First-principles data

## pristine cubic TaN(100), distorted, reaction MoO2Cl2 → MoOCl2* + O* at a full inhibitor layer of pyridine (bound by pyridine → C5H4N* + ½ H2; 5.2 per nm²), A = 1.54 nm² per cell
r²SCAN+rVV10 results
remark: the ideal slab's distortion is peculiar to this cell; the reference layer relaxed to a lower form
qB(reacting Ta, TS) from Bader charge analysis: 2.44 e
qB(reacting Mo, TS) from Bader charge analysis: 1.97 e
qB(reacting O, TS) from Bader charge analysis: -1.06 e